Computed values

Within DD-PBE0 on HSE06 geometries, Hg$_\text{Si}$ in quartz (SiO$_{2}$) (P3$_{2}$21) (charge -1, spin 1/2, about C2 symmetry, nucleus: O with 2 Si at 1.60 to 1.63 Å, 4.66 Å from the atom with the most spin, mean of 2 alike) is found to have an isotropic ¹⁷O hyperfine constant A$_{iso}$ of -6.53 MHz, a ¹⁷O anisotropic HFCC A$_{aniso}$ (A∥ = A$_{iso}$ + 2A_aniso) of -1.70 MHz, a ¹⁷O quadrupolar coupling constant C$_{Q}$ of -5.39 MHz and a Voronoi atomic spin population ρ of 0.009 electrons.
A nearest-neighbor C$_\text{O}$–S$_\text{O}$ pair in monoclinic HfO$_{2}$ (charge +1, spin 1/2, on the O site with 3 Hf at a mean 2.08 Å and the O site with 3 Hf at a mean 2.08 Å, about C1 symmetry, nucleus: O with 3 Hf at 2.04 to 2.14 Å, 2.77 Å from the atom with the most spin) was studied in HSE06, where its isotropic ¹⁷O hyperfine constant A$_{iso}$ equals -9.21 MHz, its ¹⁷O anisotropic HFCC A$_{aniso}$ (A∥ = A$_{iso}$ + 2A_aniso) equals -3.25 MHz, its ¹⁷O quadrupolar coupling constant C$_{Q}$ equals 0.83 MHz, its nuclear quadrupole coupling asymmetry η equals 0.81, its Voronoi atomic spin population ρ equals 0.022 electrons and its net s-electron spin within the atom's projector augmented-wave sphere equals 0.001 electrons.
A nearest-neighbor N$_\text{O}$–Si$_\text{Al}$ pair in alpha-Al$_{2}$O$_{3}$ (R$\bar{3}$c) (charge -1, spin 1/2, about C1 symmetry, nucleus: O with 3 Al at 1.78 to 1.90 Å, 2.36 Å from the atom with the most spin) was studied in HSE06 (remark: this charge is never the stable one), where its isotropic ¹⁷O hyperfine constant A$_{iso}$ equals -72.5 MHz, its ¹⁷O anisotropic HFCC A$_{aniso}$ (A∥ = A$_{iso}$ + 2A_aniso) equals -9.56 MHz, its ¹⁷O quadrupolar coupling constant C$_{Q}$ equals 2.45 MHz, its nuclear quadrupole coupling asymmetry η equals 0.58, its Voronoi atomic spin population ρ equals 0.071 electrons and its net s-electron spin within the atom's projector augmented-wave sphere equals 0.008 electrons.
Within r2SCAN on HSE06 geometries, a nearest-neighbor Ti$_\text{Ga}$–V$_\text{Ga}$ pair in monoclinic Ga$_{2}$O$_{3}$ (charge +1, spin 1/2, on the Ga site with 4 O at a mean 1.84 Å and the Ga site with 4 O at a mean 1.84 Å, about C2 symmetry, nucleus: O with 2 Ga at 1.98 to 1.99 Å, with the most spin, mean of 2 alike) (remark: the ground state is unsure; may be spin-contaminated; in a test radical the isotropic part was over 25% off the all-electron value) is found to have an isotropic ¹⁷O hyperfine constant A$_{iso}$ of -101 MHz and a ¹⁷O anisotropic HFCC A$_{aniso}$ (A∥ = A$_{iso}$ + 2A_aniso) of -133 MHz.